Computed values

We ran r²SCAN+rVV10 on SbInPAs (space group R3m, No. 160) (at 1 GPa) and found that its lattice parameter a is 4.051 angstrom, its unit-cell parameter c is 24.68 angstrom, its crystallographic density Dx is 4.864 g cm⁻³, its average nearest-neighbor distance is 2.600 angstrom, its shortest In–X distance (X in the first shell) is 2.468 angstrom and its maximum first-shell In–neighbour separation r_max is 2.772 angstrom.